According to HSE06-D3(BJ)//r2SCAN+rVV10, the reaction GeCl4 → GeCl3* + Cl* (opening one of the surface's Si-Si bonds) on Si(100)-(2×1), with one Cl on each dimer atom (1.18 nm² cell) (remark: r2SCAN+rVV10 missed its lab check on barriers; a higher saddle may lie on the way; its electronic state is in doubt; the saddle covers only part of the step) has an Ea from the adsorbed state of 2.24 eV and an apparent activation energy relative to the separated reactants of 1.87 eV.
At the r2SCAN+rVV10 level, the reaction OH* + HexSH → C6H13S* + H2O (HexSH = hexanethiol) on amorphous SiO2 film surface with an areal OH density of 4.1/nm² (1.45 nm² cell) (remark: this method missed its lab check on barriers; one patch of a glass that a learned potential made; the slab has a lower form) shows an Ea from the adsorbed state of 1.53 eV and an apparent activation energy relative to the separated reactants of 0.49 eV.